Formula; Symmetry; Method; V/N [Å3/atom]
Mg7S2Se2Te3; R3m; PET-OMAD-S (machine-learned potential); 28